Computed values

HSE06 + Boltzmann transport with a constant mean free path predicts that LiCu2Ge (space group Fm-3m) (r2SCAN structure) (remark: the same calculation in r2SCAN missed its lab check) has a Hall carrier density at 295 K from the absolute value of the average Hall coefficient of 3.83 ×10²² cm⁻³ and a Hall mobility at 295 K divided by the mean free path in nm of 1.73 cm²/(V s).

scalar-relativistic r2SCAN predicts that an isolated neutral S–Cs atom pair (lowest electronic state found) has a highest occupied orbital eigenvalue ε_H at 1.2 Å of -1.66 eV, a highest occupied orbital eigenvalue ε_H at 1.3 Å of -2.33 eV, a highest occupied orbital eigenvalue ε_H at 1.4 Å of -2.31 eV, a highest occupied orbital eigenvalue ε_H at 1.5 Å of -2.28 eV, a highest occupied orbital eigenvalue ε_H at 1.6 Å of -2.18 eV and a highest occupied orbital eigenvalue ε_H at 1.8 Å of -2.62 eV.

rev-vdW-DF2 gives the band of the symmetric Si-C stretch of CH3 bonded to Si (mixed with the motion of the slab's own bonds; one mode per cell) at the reacting site after the step O-H* + SiMe3(OEt) → O-SiMe3* + EtOH on amorphous SiO₂ surface carrying 4.1 × 10¹⁴ OH/cm² (1.5 nm² cell) (remark: not checked against measurements; one small patch, and a learned potential made the glass; the product may have lower forms; less sure, as it couples to atoms that were held) a per-cell infrared absorption intensity for light polarized normal to the surface of 5.8 km/mol.

r2SCAN+rVV10 gives a full inhibitor layer of (dimethylamino)trimethylsilane (bound by SiMe3(NMe2) + H* → SiC3H9* + C2H7N) on amorphous Al2O3 with 7.2 OH per nm² (1.11 nm² cell, 2.7 molecules per nm²) (remark: one patch of a glass that a learned potential made; the slab has a lower form) a mean d(Si-O) of the bonds to the surface of 1.63 Å, an average Bader partial charge of the largest surface-bound fragment of a molecule of 0.83 e and a Δμ per cell vs. the uninhibited surface (positive for positive end outward) of -0.16 e Å.

RPBE//r2SCAN+rVV10 gives the reaction Zn(dmae)2* + 2 H* (on O) → Zn vacancy holding 2 H + Zn(dmae)2(g) (dmae = 2-dimethylaminoethoxide) at a top Zn atom (originally bonded to 3 O) on clean wurtzite ZnO(101̄0) surface (1.34 nm² cell) (remark: not checked against measurements; crowded by its periodic images) a ΔE_des of the etch product of 1.49 eV.

RPBE predicts that the bcc Mo Σ57 (558)[11̄0] symmetric tilt grain boundary (remark: not checked against measurements) has a work of separation, W_sep of 4.07 J/m2.

HSE06 + transition-state theory with r2SCAN prefactors predicts that an O vacancy in amorphous In-Ga-Zn oxide (In:Ga:Zn = 1:4:1) (mean over samples) (remark: a learned potential made the glass; not checked against measurements) has a log10 of the defect diffusion coefficient in cm²/s at 100 °C, with the Fermi level at the CBM and trapping at charge 0 of -25.5, a log10 of the defect diffusion coefficient in cm²/s at 200 °C, with the Fermi level at the CBM and trapping at charge 0 of -20.3, a log10 of the defect diffusion coefficient in cm²/s at 300 °C, with the Fermi level at the CBM and trapping at charge 0 of -16.9 and a log10 of the defect diffusion coefficient in cm²/s at 400 °C, with the Fermi level at the CBM and trapping at charge 0 of -14.5.

HSE06 gives Si on Hf's site in HfO2 (space group P42/nmc) (with the pure elements as reservoirs) (remark: a hybrid suits this metal reservoir poorly; not checked against measurements) a defect formation energy E^f for a mid-gap Fermi level of 3.36 eV, a favored charge state for the Fermi level at the gap center of 0.00 e and a formation energy at the VBM for charge state 0 of 3.36 eV.

r2SCAN predicts that Ru substituting for Si in 4H-carborundum (4H polytype, hexagonal (h) Si site, neutral) has a Ru self-force constant along the softest principal axis of 20.6 eV/Å², a Ru self-force constant in the principal direction of intermediate stiffness of 20.6 eV/Å² and an on-site force constant of Ru along the stiffest direction of 21.2 eV/Å².

PBEsol on HSE06 geometries gives Rh on Ga's site in InGaZnO4 (space group P2/m) (Ga and Zn ordered in rows, charge +1, spin 1/2, about Cs symmetry, nucleus: Zn with 4 O at 1.96 to 2.06 Å, 3.42 Å from the atom with the most spin, mean of 2 alike) (remark: the isotropic part lacks core polarization) an isotropic part of the zinc-67 hyperfine coupling of 7.90 MHz and an axial hyperfine parameter b(⁶⁷Zn) (where A∥ = a + 2b) of 1.52 MHz.

a mean-field microkinetic model on RPBE//rev-vdW-DF2 (worse than guessing on published processes) predicts that thermal ALD of Ru on Ru(0001) using Ru(Me-amd)2(CO)₂ and N₂H₄ (doses: 10 Pa for 2 s then 100 Pa for 10 s, with 5 s purges, Me-amd: N,N'-dimethylacetamidinate) (remark: this model missed its lab check; the model has no sink for the precursor's carbon, so any that stays limits growth; no growth of Ru; that may be false, as this functional puts deposition too far uphill) has a net Ru atom uptake per ALD cycle at 100 °C of 0.00 atoms/nm², a net Ru atom uptake per ALD cycle at 200 °C of 0.00 atoms/nm², a net Ru atom uptake per ALD cycle at 300 °C of 0.00 atoms/nm² and a net Ru atom uptake per ALD cycle at 400 °C of 0.00 atoms/nm².

r2SCAN predicts that Cl on a lattice site in cubic diamond (carbon) (in its lowest form at each charge) (remark: the spin is unsure) has a relaxation volume for q = +1, E_F at the VBM of 11.4 Å^3, a relaxation volume of the defect with charge +1, electron chemical potential at the CBM of 12.3 Å^3, a (dE_f/dε_∥)_min over orientations, (001) biaxial strain, tension positive, q = +1, E_F = E_VBM of -604 meV/%, an upper bound over defect orientations of the formation energy change per unit tensile biaxial strain in the (001) plane, charge +1, Fermi level at VBM of -515 meV/%, a strain sensitivity of the defect formation energy under [110] uniaxial tensile stress, signed minimum over orientations (q = +1, Fermi level at VBM) of -331 meV/% and a max ∂E_form/∂ε for [110] uniaxial stress, tension positive, maximum taken over orientations, charge state q = +1, ε_F = VBM of -177 meV/%.

B2GP-PLYP-D3(BJ)//ωB97X-D3(BJ) predicts that gaseous Se(iPr)2 (name: diisopropylselenium) has a VIE of 7.91 eV.

HSE06 on r2SCAN geometries gives a Ga atom (neighbours O at 1.85, 1.87 and 1.87 Å; nearest metal Ga at 2.66 Å; 1.19 Å from the defect) with the most spin in its sphere at an O vacancy holding one H (charge 0; as H on metal; the missing O was bonded to 3 Ga; nearest metals Ga at 1.2 Å, Ga at 1.8 Å, Ga at 2.5 Å, Ga at 3.1 Å and Ga at 3.2 Å) in Ga₂O₃ in the amorphous state (remark: not checked against measurements; a learned potential made the glass; this method's Ga and In couplings were 30 to 70% too small in two measured radicals; the isotropic part lacks core polarization; this form is never the stable one in HSE06) a Fermi contact term of the ⁶⁹Ga nucleus of 2330 MHz, a principal value of A(⁶⁹Ga) with the smallest magnitude of 2245 MHz, an intermediate-magnitude principal value of the ⁶⁹Ga hyperfine tensor of 2247 MHz and a principal ⁶⁹Ga hyperfine coupling constant of largest magnitude of 2497 MHz.

r2SCAN with a full core hole gives an O atom (neighbours Ga at 1.83 Å (which has 4 O), Zn at 1.92 Å (4 O), In at 2.17 Å (5 O), In at 2.63 Å (6 O); 2.9 Å from the defect) at an O vacancy (charge +2; the missing O was bonded to 2 In and 1 Ga; nearest metals In at 2.3 Å, Ga at 2.4 Å, In at 2.4 Å, In at 2.7 Å and Ga at 3.5 Å) in a-In–Ga–Zn–O with cation ratio In:Ga:Zn = 2:1:1 (1 eV broadening, energy scale calibrated to ZnO's measured peak) (remark: such values missed their lab check; a learned potential made the glass; includes a lasting rearrangement of the glass) an O K-edge onset energy (σ = 0.25 Mb) of 532.00 eV, an E_centroid (O K-edge XAS, 528–548 eV) of 538.53 eV, an energy of the 1st of 3 peaks in the oxygen K-edge X-ray absorption spectrum of 533.6 eV, an energy of the 2nd of 3 peaks in the O K-edge XANES of 535.9 eV and an O K-edge XANES peak position (peak 3 of 3) of 537.9 eV.

LAK + Landauer transport gives S at the Σ7 (321)[-111] symmetric tilt grain boundary in fcc Cu (substituting for Cu, 4.18 solute atoms per nm²) (remark: the same calculation in r2SCAN missed its lab check on pure metals' clean boundaries; may not be converged) a solute-induced increase in specific grain boundary resistance of 0.55 fΩ m², a resistance-area product of 0.712 fΩ m², a mean electron reflection probability of 44.8 % and an area-normalised Landauer conductance, G/A of 0.6294 ×10¹⁵ S/m².